Calculations on an O atom (bonded to 1 In and 2 Ga at 1.84 to 2.18 Å) in amorphous phase of InGaZnO4 (270 K/ps quench) (quenched sample no. 4, free of defects) with HSE06 on r²SCAN geometries (remark: such values missed their lab check; a learned potential made the glass) yield a nuclear quadrupole coupling constant C_Q of ¹⁷O of 6.21 MHz.